When an isolated sheet of Hf1 Te5 (-1.5% equibiaxial in-plane strain) is calculated with DFT-PBE, the vacuum work function is 4.29 eV.
We ran DFT-PBE on a sheet of Zr2SSe3 (on the lattice of Mo2SSe3) and found that its vacuum work function is 5.30 eV.